compound & space group & system & theory & remark & result & measured \\
\hline
AuCu3-type lanthanum tristannide & - & - & TPSS & - & mean density of states in a window of roughly ±0.4 eV centred on E_F 0.545 states/eV per atom & - \\
germanium(II) sulfide (GeS) & R3m, rhombohedral & (11-20) slab, film 3.8 angstroms in thickness & PBEsol & doubtful: the cells may differ in a second way, such as a distortion that only some of them made, so their differences needn't come from the stated change & surface energy 0.24 J m⁻² & - \\
Co-Al compound Co2Al5 & C2/m, monoclinic & (100) slab, film 12.6 angstroms in thickness & MACE-MPA-0 (machine-learned potential) & - & surface energy 1.37 J m⁻² & - \\
NbV & Pm-3m & - & r²SCAN & - & mean density of states in a window of roughly ±0.4 eV centred on E_F 1.563 states/eV per atom; highest Γ-point phonon frequency of the simulation cell 237.2 cm-1; Drude plasma energy ħω_p averaged over directions 8.247 eV; bulk resistivity × MFP, directional mean 3.777 10⁻¹⁶ Ω m² & - \\
ordered W0.25Mo0.75 & P2/m, monoclinic & - & PBEsol & - & a 2.715 angstrom; unit cell dimension b 4.443 angstrom; c 5.204 angstrom; density ρ 12.67 g/cm^3; mean nearest-neighbour distance 2.713 angstrom; mean Mo–neighbor distance (8 nearest neighbors) 2.717 angstrom & - \\
ordered Ge0.2Si0.8 & Cm, monoclinic & antimony-on-silicon substitution (SbSi) (site 1 of 8), 1 of 24 replaced & vdW-DF-cx & - & calculated largest gap near E_F 0.513 eV; calculated highest occupied to lowest unoccupied eigenvalue gap 0.000 eV & Ge0.2Si0.8 (alloy, amorphous): optical gap 1.62 eV (film, hydrogenated (a-Si1-xGex:H), glow discharge) \\
ordered WS0.5Se1.5 & P-6m2, hexagonal & neutral selenium on the sulfur site (SeS), 36-atom supercell & r2SCAN+rVV10 & - & calculated largest gap near E_F 0.758 eV; calculated highest occupied to lowest unoccupied eigenvalue gap 0.758 eV & - \\
HfPtS4 (hafnium platinum sulfide) & P2/m, monoclinic & 2D sheet, 1 monolayer & PBEsol & - & VBM depth below vacuum 5.99 eV & - \\
YIn3Ga3AlN8 & Pm, monoclinic & - & PET-MAD-S 1.6+D3(BJ) (machine-learned potential) & - & transverse sound velocity v_t of the polycrystalline aggregate 3.291 km s⁻¹; elastic-constant Debye temperature T_D 461.4 K & - \\
PbGe3Se4 & - & 2D sheet & r²SCAN & doubtful & electron affinity 3.56 eV & - \\
NbSSe & R3m, rhombohedral & 2D sheet, 1 monolayer & LDA & doubtful & work function φ 5.96 eV & - \\
cadmium monosulfide (CdS) & P63/mmc, hexagonal & (11-20) slab, film 7.6 angstroms in thickness & vdW-DF-cx & - & electron affinity 4.86 eV & CdS (P63mc): electron affinity 432 kJ/mol (300 K) \\